According to PET-OMAD-S (machine-learned potential), trigonal LiNa2F3 (P-3m1, trigonal) ((0001) plane strained biaxially by +2%) has an energy relative to the unstrained cell of 2.850 meV/atom and a mean in-plane stress, positive in tension of 2.037 GPa.
According to GGA-PBE, cubic PtCs2Cl6 (Fm-3m, cubic) (under uniaxial strain of +0.75% in the [001] direction) has an energy relative to the unstrained cell of 0.063 meV/atom and a uniaxial stress, positive in tension of 0.083 GPa.
According to LAK, SnGeSi (Imm2) (+3% uniaxial strain along [100], other dimensions held) has an energy relative to the unstrained cell of 8.891 meV/atom and a uniaxial stress, positive in tension of 3.441 GPa.
According to PET-OMat-S (machine-learned potential), monoclinic Co4B3 (C2/c, monoclinic) (under uniaxial strain of +1% in the [001] direction) has an energy relative to the unstrained cell of 0.684 meV/atom and a uniaxial stress, positive in tension of 2.616 GPa.
According to SevenNet-0 (machine-learned potential), Cd3HgTe4 (Pm) (+1.5% uniaxial strain along [010]) has an energy relative to the unstrained cell of 0.675 meV/atom and a uniaxial stress, positive in tension of 0.391 GPa.
At the GGA-PBE level, kesterite Cu2ZnSnSe4 (I-4) (+2.25% shear strain between [110] and [001]) shows an energy relative to the unstrained cell of 1.243 meV/atom and a shear stress of 0.743 GPa.
At the GGA-PBEsol level, rhombohedral GaIn3PAs3 (R3m, rhombohedral) (under uniaxial strain of -1.5% in the [11-20] direction) shows an energy relative to the unstrained cell of 1.497 meV/atom and a uniaxial stress, positive in tension of -1.156 GPa.
According to GGA-PBEsol, monoclinic AlSc2Y3N6 (Cm, monoclinic) ((100) plane strained biaxially by -0.8%) has an energy relative to the unstrained cell of 2.056 meV/atom and a mean in-plane stress, positive in tension of -3.246 GPa.
According to PET-MAD-S 1.6 (machine-learned potential), RuCuAl4 (P21/m) (+3% uniaxial strain along [001], other dimensions held) has an energy relative to the unstrained cell of 7.771 meV/atom and a uniaxial stress, positive in tension of 5.132 GPa.
According to GGA-PBE, 19H-SiC (P3m1, trigonal) ((0001) plane strained biaxially by +3%) has an energy relative to the unstrained cell of 31.38 meV/atom and a mean in-plane stress, positive in tension of 15.29 GPa.
According to PET-OMat-S (machine-learned potential), GaSb (under uniaxial strain of +1.6% in the [001] direction) has an energy relative to the unstrained cell of 1.386 meV/atom and a uniaxial stress, positive in tension of 0.906 GPa.
According to PET-MAD-S 1.6 (machine-learned potential), trigonal Ta4CN (P312, trigonal) ((11-20) plane strained biaxially by -1.6%) has an energy relative to the unstrained cell of 9.939 meV/atom and a mean in-plane stress, positive in tension of -7.407 GPa.